Simulation summary

crystal; case; method; remark; thermodynamically stable charge state with E_F at the valence band maximum of amorphous ZrO2 [e]; stable charge state at the CBM of amorphous ZrO2 [e]
oxygen interstitial close to the amorphous ZrO2/amorphous Al2O3 interface; defect bonded to 1 Al and 3 Zr at q = +2 and to 3 Al and 1 Zr at q = -2, located in amorphous Al2O3 1.5 Å from interface 1; r2SCAN meta-GGA; "one site in one model; shallow levels aren't counted; includes a wider rearrangement of the stack; the defect moves or rebonds away from this site; its depth differs with its charge"; 2; -2
O-deficient site (V_O) with added H close to the a-ZrO2/a-SiO2 interface; within non-crystalline ZrO2, 1.2 Å from interface no. 1; r2SCAN meta-GGA; "one site in one model; shallow levels aren't counted; the passivant doesn't stay bonded at the defect; includes a wider rearrangement of the stack; its depth differs with its charge"; 3; 1